Simulation summary

Within LAK on r2SCAN geometries, an O atom (bonded to 2 Ga; 3.40 Å from the defect) at an O vacancy (charge +2; the missing O was bonded to 1 In and 2 Ga; nearest metals Ga at 1.6 Å, Ga at 2.1 Å, In at 2.3 Å, In at 3.3 Å and Zn at 3.6 Å) in amorphous InGaZnO4 cooled from the melt at 270 K/ps (remark: such values missed their lab check; a learned potential made the glass; includes a lasting rearrangement of the glass) is found to have a quadrupole coupling C_Q of ¹⁷O of -4.44 MHz.